rhombohedral MoSeTe (space group No. 160), (0001) in-plane biaxial strain of -2.4% | HSE06@PBE | calculated band gap E_g: 1.05 eV
orthorhombic SiS₂ (space group No. 72) | PBE+D3 | calculated band gap E_g: 2.61 eV
cubic ordered Al₀.₇₅Ga₀.₂₅Bi (space group No. 215), (001) in-plane biaxial strain of +1% | HSEsol | calculated band gap E_g: 0.23 eV
tetragonal BaSrTi₂O₆ (space group No. 123), in the BaSrHf₂O₆ lattice | DFT-r2SCAN | calculated band gap E_g: 1.90 eV; vs experiment: Ba0.5Sr0.5TiO3 (alloy, Pm-3m): optical gap = 3.05 eV (film, spin-coated at 5500 rpm on Si, annealed at 850 C, Tauc plot from reflectance)
D023 ZrAl₃ (space group No. 139), (001) in-plane biaxial strain of +4.5% | TPSS | calculated band gap E_g: 0.00 eV; vs experiment: unstrained ZrAl3 (tetragonal, I4/mmm): band gap = 0 eV (a metal, no gap)
SnSe, two-dimensional crystal | HSE06@PBE | calculated band gap E_g: 1.12 eV
Na5InS4 (space group P21/m), +1.5% biaxial strain in the (010) plane, other dimensions held | DFT-PBEsol | calculated band gap E_g: 1.96 eV
rhombohedral Ga₄Al₃P₇ (space group No. 160) | PBE+D3 | calculated band gap E_g: 1.62 eV
cubic VGe₃ (space group No. 223), ε_[111] = +1.5%, uniaxial | DFT-PBEsol | calculated band gap E_g: 0.00 eV
trigonal In₄Ga₄S₃Se₅ (space group No. 156) | PBE0@PBE | calculated band gap E_g: 1.91 eV
rhombohedral PbTiO₃ (space group No. 160) | DFT-r2SCAN | calculated band gap E_g: 2.70 eV
monoclinic CdSn₂GeO₄ (space group No. 8) | GW (G0W0@PBE) | calculated band gap E_g: 1.60 eV